NbSn2S3Se3 (space group P3m1) by vdW-DF2 => density of states within about 0.4 eV of the Fermi level 0.341 states/eV per atom
MgHfZn11 (space group P-1), silver dopant on a zinc site (AgZn) (site 5 of 7), on 1 of 22 sublattice sites by HSE => density of states within about 0.4 eV of the Fermi level 0.208 states/eV per atom
Mg5Si3 (space group Fmmm), arsenic dopant on a silicon site (AsSi) (5-fold site), on 1 of 12 sublattice sites by HSE => density of states within about 0.4 eV of the Fermi level 0.229 states/eV per atom
TaSn4Se10 (space group P-3m1), Nb substituting for Sn (site 2 of 2), 1 in 12 by HSE06+D3(BJ) => density of states within about 0.4 eV of the Fermi level 0.161 states/eV per atom
SrPt2CuSi2 (space group P-3m1), lead dopant on a silicon site (PbSi), on 1 of 8 sublattice sites by GGA-PBEsol (remark: doubtful: it relaxed to a cell whose proportions differ from the given one's by over 8%) => density of states within about 0.4 eV of the Fermi level 0.350 states/eV per atom
LaCu2Zn4 (space group I4/mmm), yttrium dopant on a lanthanum site (YLa), on 1 of 4 sublattice sites by optB88-vdW => density of states within about 0.4 eV of the Fermi level 0.317 states/eV per atom
YAg5Al7 (space group C2) by r²SCAN+rVV10+SOC => density of states within about 0.4 eV of the Fermi level 0.240 states/eV per atom
Ag9Zn2Al (space group P4/mmm), neutral silver-on-zinc antisite (AgZn), simulation box of 24 atoms by r²SCAN => density of states within about 0.4 eV of the Fermi level 0.268 states/eV per atom
Ti3Nb2C4 (space group C2/m), nitrogen dopant on a carbon site (NC) (next to 1 Nb and 5 Ti), on 1 of 12 sublattice sites by r²SCAN+rVV10 => density of states within about 0.4 eV of the Fermi level 0.346 states/eV per atom
D019 Ti3In by N12 => density of states within about 0.4 eV of the Fermi level 1.336 states/eV per atom
Nb3Ni (space group Pm-3n) by HSE => density of states within about 0.4 eV of the Fermi level 0.860 states/eV per atom
Si8CGe7 (space group Pm), Sn substituting for Si (site 3 of 8), 1 in 16 by GGA-PBEsol => density of states within about 0.4 eV of the Fermi level 0.112 states/eV per atom
GeSi3C3Sn (space group P3m1), neutral hydrogen at an interstitial site (H_i), simulation box of 48 atoms by GGA-PBEsol (remark: doubtful: the cells may differ in a second way, such as a distortion that only some of them made, so their differences needn't come from the stated change) => density of states within about 0.4 eV of the Fermi level 0.124 states/eV per atom
CuAu2Te4 (space group C2/m), neutral boron at an interstitial site (B_i), simulation box of 28 atoms by r²SCAN => density of states within about 0.4 eV of the Fermi level 0.446 states/eV per atom
BaYB12 (space group P4/mmm) by AM05 => density of states within about 0.4 eV of the Fermi level 0.070 states/eV per atom
Zr4FeCo (space group I422), neutral zirconium-site vacancy (VZr), simulation box of 24 atoms by GGA-PBEsol => density of states within about 0.4 eV of the Fermi level 1.134 states/eV per atom